DFT results

When Zr2Ta3Ge4 in P21/c, monoclinic is calculated with r²SCAN+rVV10, the theoretical band gap is 0.00 eV.